Computed values

- Al2PSb (Pmc21), under biaxial strain of -1% in the (001) plane: PBE0 calculated electronic band gap 2.1 eV